First-principles data

formula; space group; functional; calculated smallest direct gap [eV]; calculated Eg^SOC [eV]
CsCaH2F; P4/mmm; hybrid DFT (HSE06); 4.20; 4.17